[HSE06 (partly with r2SCAN force constants) + T-matrix and Boltzmann transport] 4H-SiC (P63mc), silicon-site zinc (Zn(Si)), 4H, hex. Si site, net charge -2, 1E+20 defects/cc, excl. free-carrier scattering (remark: the same calculation in r2SCAN missed its lab check on dopants that give free carriers; the defect's scattering is probably a little low; from a small supercell, whose images affect the defect strongly): phonon thermal conductivity normal to the c-axis at 300 K = 223 W m⁻¹ K⁻¹, lattice contribution to the thermal conductivity in the c direction at 300 K = 195 W m⁻¹ K⁻¹